DFT results

| crystal | space group | method | spectral width of the hyperbolic regime [eV] | average interband contribution to Im(ε) in the 800–2500 nm range |
|---|---|---|---|---|
| hexagonal Zn$_{6}$Au$_{4}$Sr | P$\bar{6}$m2 | r²SCAN | 0.00 | 56 |
| BiSc4N3 | P63/mmc | r²SCAN | 0.00 | 31 |
| hexagonal PtTa$_{4}$Zr$_{9}$ | P6$_{3}$/mmc | r²SCAN | 0.00 | 60 |
| La2Cu2In | Cmmm | r²SCAN | 0.00 | 38 |
| MgHf | R-3m | r²SCAN | 0.00 | 36 |
| monoclinic Zr$_{8}$C$_{4}$O$_{3}$ | C2/m | r²SCAN | 0.00 | 35 |
| Mg3Pd2Zn7 | R-3m | r²SCAN | 0.00 | 59 |
| tetragonal SnInMg | I4mm | r²SCAN | 0.00 | 70 |
| orthorhombic MgBi$_{2}$O$_{5}$ | Cmcm | r²SCAN | 1.00 | 1.5 |
| rhombohedral AgCu$_{2}$RhSc$_{4}$ | R$\bar{3}$m | r²SCAN | 0.00 | 21 |
| YRuZn2 | Pnma | r²SCAN | 0.00 | 41 |
| Ru2Rh9Pt | P4/mmm | r²SCAN | 0.00 | 95 |
| Zn5GaAl2 | Pbam | r²SCAN | 0.00 | 26 |
| tetragonal Zn$_{4}$LaBa$_{3}$ | P4/mmm | r²SCAN | 0.00 | 30 |
| orthorhombic Au$_{2}$Ca$_{2}$Ba | Cmc2$_{1}$ | r²SCAN | 0.00 | 39 |
| hexagonal SnGa$_{3}$Zn$_{3}$ | P6$_{3}$/mmc | r²SCAN | 0.00 | 96 |